First-principles data

LDA on r2SCAN+rVV10 geometries predicts that a shorted FeCAP made of (001)-oriented Pca21 Hf0.5Zr0.5O2 and W(110) electrodes (8 cation planes thick, ordered alloy, bcc W strained to the film, abrupt single-domain model, polarization referenced to cubic fluorite, at the top interface all outermost cations replaced by Nb and 1/2 O added per outermost cation, P pointing away from the top interface) (remark: not checked against measurements) has an internal electric field along the film normal (positive along the polarization) of 1.3 MV/cm.
r2SCAN+rVV10 gives a shorted capacitor of polar (Pca21) Hf0.5Zr0.5O2 (001) between Mo(110) electrodes (8 cation planes thick, ordered alloy, bcc Mo strained to fit the film, abrupt single-domain model, polarization counted from cubic fluorite, with 1/2 O removed and 1/2 N added for each outermost cation at its top interface, polarized away from the top interface) (remark: not checked against measurements) an internal electric field along the film normal (positive along the polarization) of 0.5 MV/cm.
r2SCAN+rVV10 predicts that an orthorhombic (Pca2_1) HfO2(001) ferroelectric capacitor with Ti-terminated TiN(111) electrodes at zero bias (10 cation monolayers, rocksalt TiN epitaxially strained to the ferroelectric, atomically sharp interfaces, monodomain, P referenced to the Fm-3m fluorite phase) (remark: not checked against measurements) has an internal electric field along the film normal (positive along the polarization) of 0.3 MV/cm.
r2SCAN+rVV10 predicts that a shorted capacitor of polar (Pca21) Hf0.5Zr0.5O2 (001) between Si-ended CoSi2(001) electrodes (8 cation planes thick, ordered alloy, fluorite-type CoSi2 strained to fit the film, abrupt single-domain model, polarization counted from cubic fluorite, with 1/2 O added for each outermost cation at its top interface, polarized away from the top interface) (remark: not checked against measurements; the electrode is strained by up to 5.1%) has an internal electric field along the film normal (positive along the polarization) of -4.9 MV/cm.
r2SCAN+rVV10 gives (0001)-oriented wurtzite Al0.67Sc0.33N between shorted (110)-oriented molybdenum electrodes (8 cation planes thick, ordered alloy with zigzag chains of the rarer cation, bcc Mo strained to fit the film, abrupt single-domain model, with 1/3 N added for each outermost cation at its top interface, polarized toward the top interface) (remark: not checked against measurements) an internal electric field along the film normal (positive along the polarization) of 3.0 MV/cm.
LDA on r2SCAN+rVV10 geometries predicts that an orthorhombic (Pca2_1) Hf0.5Zr0.5O2(001) ferroelectric capacitor with O-terminated IrO2(100) electrodes at zero bias (8 cation planes thick, ordered alloy, rutile IrO2 strained to fit the film, abrupt single-domain model, polarization counted from cubic fluorite, with 1/2 O added for each outermost cation at its top interface, polarized toward the top interface) (remark: not checked against measurements; an electrode reconstructed) has an internal electric field along the film normal (positive along the polarization) of 3.8 MV/cm.
PBEsol on r2SCAN+rVV10 geometries gives an orthorhombic (Pca2_1) Hf0.5Zr0.5O2(001) ferroelectric capacitor with Ti-terminated TiN(111) electrodes at zero bias (ordered-alloy film of 8 cation layers, rocksalt TiN strained to the film lattice, monodomain with sharp interfaces, P relative to cubic fluorite, 1/2 H added per outermost cation at the top interface, P directed toward the top electrode) (remark: not checked against measurements) an internal electric field along the film normal (positive along the polarization) of 2.5 MV/cm.
r2SCAN+rVV10 predicts that a shorted capacitor of monoclinic (P21/c) ZrO2 (001) between Ni(001) electrodes (8 cation monolayers, lattice of the polar phase, twofold axis a pointing along the polar phase's long axis, fcc Ni pseudomorphically strained to the film, abrupt interfaces, one domain) (remark: not checked against measurements) has a magnitude of the normal component of the electric field within the film of 0.1 MV/cm.
LDA on r2SCAN+rVV10 geometries gives a wurtzite AlN(0001) capacitor with shorted TiC(110) electrodes (t = 8 cation layers, B1 TiC strain-matched to the film, single-domain state) (remark: not checked against measurements; an electrode reconstructed; an interface reacted) an internal electric field along the film normal (positive along the polarization) of -2.4 MV/cm.
r2SCAN+rVV10 gives a metal-ferroelectric-metal stack of (001)-oriented P4mm PbZr0.5Ti0.5O3 and Au(001) electrodes at zero bias (16 cation planes thick, ending in (Zr,Ti)O2 below and PbO above, ordered alloy, fcc Au strained to fit the film, abrupt single-domain model, polarized toward the top interface) (remark: not checked against measurements; sensitive to the k-mesh) an internal electric field along the film normal (positive along the polarization) of -3.5 MV/cm.